Within r2SCAN+rVV10, a free-standing (100) film of 3 cation layers cut from body-centred tetragonal (P42/mnm) GaN (indexed on a 5.5 × 5.5 × 3.2 Å cell, bare) (remark: not checked against measurements) is found to have an average metal–nitrogen bond distance for surface N bonded to 3 cations of 1.85 Å, a mean Bader charge q_B of μ_3-N at the surface of -1.57 e, an average metal–nitrogen bond distance for surface N bonded to 4 cations of 1.95 Å and a mean Bader charge q_B of μ_4-N at the surface of -1.61 e. a freestanding (0001)-oriented film of wurtzite AlN (P63mc, 10 cation layers thick) (2×2 cell, with 1 × (N³⁻ added on the positive face and N³⁻ taken off on the negative face) per 33 Å² cell) was studied in r2SCAN+rVV10 (remark: not checked against measurements), where its mean bond distance from N to its 3 nearest-neighbor cations at the surface the polarization points toward equals 1.91 Å, its ⟨q_Bader⟩ of N_3c at the positive polar surface equals -2.11 e, its mean bond distance from N to its 4 nearest-neighbor cations at the surface the polarization points toward equals 1.91 Å and its ⟨q_Bader⟩ of N_4c at the positive polar surface equals -2.40 e.